compound & space group & system & method & result & measured \\
\hline
Ba$_2$MgAs$_2$ & #36 & - & r2SCAN & lowest ω$_{opt}$(Γ) (< 0 if imaginary) 58.42 cm⁻¹; orientation-averaged phonon thermal conductivity at 300 K 1.884 W m⁻¹ K⁻¹; directionally averaged lattice thermal conductivity at 300 K without isotope scattering 1.893 W m⁻¹ K⁻¹ & - \\
MgSe & #160 & -0.8% uniaxial strain along [1-100] & PBEsol & calculated minimum direct energy gap 2.548 eV & unstrained MgSe (zinc blende, F-43m): band gap = 4.05 eV (300 K) \\
ordered CsPbI$_{1.5}$ClBr$_{0.5}$ & #38 & - & r2SCAN & formation energy per atom -1.52 eV per atom & - \\
ordered LaCuGe$_{0.5}$Sn$_{0.5}$ & #187 & - & SG4 & atomic volume 22.7 Å3/atom & - \\